Simulation summary

| formula | system | theory | remark | result |
|---|---|---|---|---|
| CH₃CH₂O on CH₂CHCH₂/Rh(111) at a precoverage of 3.0 CH₂CHCH₂/nm² | surface cell area 1.01 nm² | r2SCAN+rVV10//rev-vdW-DF2 | the same calculation in rev-vdW-DF2 missed its lab check on clean surfaces; the slab's lower magnetic state isn't used | formation energy w.r.t. CH₄(g) + H₂O(g) + H₂(g) 1.38 eV; change in adsorption energy relative to the clean surface (positive = weaker binding) 0.19 eV |
| adsorbed OOH on Ru(0001) with preadsorbed Cl at 5.9 atoms/nm² | surface cell area 1.02 nm² | r2SCAN+rVV10//rev-vdW-DF2 | the same calculation in rev-vdW-DF2 missed its lab check on clean surfaces; an adsorbed state may be short-lived | formation energy (reference species: H₂O(g), H₂(g)) 3.33 eV |
| interstitial O near the interface of SiO2 on the polar faces of 4H-SiC | 0.6 Å into the amorphous SiO2 from interface 2, the C face, (000-1), of 4H-SiC against SiO2, bonded to 2 Si at charge 0, bonded to 2 Si at charge -2, Fermi level at the VBM of 4H-SiC, against O2 molecules | r²SCAN | one site in one model; includes a wider rearrangement of the stack; its rebonding leaves an atom further out short of a bond; the defect moves or rebonds away from this site; not converged with the cell's size; not checked against measurements | ΔE_f, charge state -2 2.30 eV |